Calculated properties

At the HSE06 on r²SCAN geometries level, a Zn atom (bonded to 4 O; 2.21 Å from the defect) at an O vacancy (charge +2; the missing O was bonded to 1 In and 2 Zn; nearest metals Zn at 2.2 Å, In at 2.4 Å, Zn at 3.0 Å, Ga at 3.1 Å and Ga at 3.2 Å) in low-density amorphous structure of InGaZnO4 at 5.24 grams per cubic centimetre (remark: such values missed their lab check; a learned potential made the glass) shows a ⁶⁷Zn quadrupole coupling C_Q (eQV_zz/h) of 31.1 MHz.